## WTi4C5 (space group #187)
PBEsol results
remark: without LO-TO splitting
highest-frequency Γ mode without LO–TO splitting: 712 cm⁻¹

## Ti3S2Se3Te (space group #156)
r2SCAN-L results
DOS within ~0.2 eV of EF: 0.330 states/eV per atom

## In5Al2As4P3 (space group #160), [1-100], [0001] shear strain component = +6.75%
PBEsol results
lowest zone-center optical phonon frequency (negative if imaginary): 25.87 cm⁻¹

## GaB2NAs2 (space group P3m1), at 3 GPa
r2SCAN results
volume: 13 Å³ per atom

## Al3B2As5 (space group #160)
HSE06 results
calculated electronic band gap: 1.3 eV

## Mg2LiTlSe4 (space group #8)
MACE-MPA-0 (machine-learned potential) results
Hill shear modulus: 14.23 GPa
Young's modulus (Voigt–Reuss–Hill average): 37.25 GPa
Poisson's ratio (Hill): 0.308
speed of sound (longitudinal, polycrystalline): 3.465 km/s
transverse acoustic velocity vT in polycrystalline form: 1.824 km/s
Debye temperature derived from elastic moduli: 200.1 K

## Cd2Zn3SeTe4 (space group #160)
r2SCAN results
lowest zone-center optical phonon frequency (negative if imaginary): 25.61 cm⁻¹
average lattice thermal conductivity at 300 K: 5.572 W/m·K
in-plane (⊥ c) lattice thermal conductivity at 300 K: 6.231 W/m·K
mean κ_lat of the monoisotopic crystal at T = 300 K: 5.702 W/m·K

## SrAl2Te4 (space group #97)
PET-OMAD-S (machine-learned potential) results
remark: without LO-TO splitting
highest-frequency Γ mode without LO–TO splitting: 337 cm⁻¹

## SrZnSbH (space group #156)
PBEsol results
directionally averaged hole effective mass (harmonic mean): 0.601 mₑ
Hill shear modulus: 34.34 GPa
Young's modulus (Voigt–Reuss–Hill average): 83.34 GPa
stiffness matrix element C11: 119.2 GPa
stiffness matrix element C12: 34.44 GPa

## ScAuAg (space group #107)
PET-MAD-S 1.6 (machine-learned potential) results
lowest zone-center optical phonon frequency (negative if imaginary): 107.4 cm⁻¹

## MgSc2SiN4 (space group I-42m)
RPA@r2SCAN results
formation energy: -1.4 eV atom⁻¹

## MgGa2Se3Te (space group P1)
PET-OMat-S (machine-learned potential) results
formation energy: -0.7 eV atom⁻¹

## Ga2AlPSb2 (space group #156), (10-10)-plane biaxial strain: +2%
PBEsol results
DOS within ~0.2 eV of EF: 0.044 states/eV per atom
total energy per atom referenced to zero strain: 7.467 meV atom⁻¹
mean in-plane stress (negative in compression): 2.275 GPa

## ordered Ge0.5Si0.5C (space group #160), P = 20 GPa
r2SCAN50 results
calculated minimum direct energy gap: 5.392 eV

## BiNbO4 (space group #36), +2.25% strain along the [010] axis, no transverse cell relaxation
HSE06 results
calculated electronic band gap: 3.7 eV
experiment: unstrained BiNbO4 (phase not stated): band gap 2.6 eV

## HfTaZn (space group #46)
r2SCAN+D3(BJ)-ATM+SOC results
DOS within ~0.2 eV of EF: 0.747 states/eV per atom